DFT results

r2SCAN+U+rVV10 gives triclinic CuFeCl6 (P-1, no. 2) (remark: the magnetic order is undecided) a maximum atomic magnetic moment μ_max of 3.91 Bohr magnetons, a saturation magnetization of 0.20 T, a Fermi-level spin polarization magnitude of 100 % and an energetic preference for ferromagnetism over the lowest-lying alternative ordering of -17 meV per magnetic atom.

DFT-r2SCAN predicts that tetragonal CuFe2AuTe4 (I-42m, no. 121) has a maximum atomic magnetic moment μ_max of 3.35 Bohr magnetons, a saturation magnetization of 0.00 T and an energetic preference for ferromagnetism over the lowest-lying alternative ordering of -308 meV per magnetic atom.